Computed values

reaction CuO(Cp)* → Cu(Cp)* + O* on Cu(111) / rev-vdW-DF2 (remark: the saddle has no imaginary mode on a rigid slab) / length of the breaking Cu-O bond in the transition state: 2.66 angstrom / net charge on the adsorbate at the saddle point (Bader partitioning): -0.94 e / ΔZPE‡ (forward): 0.00 eV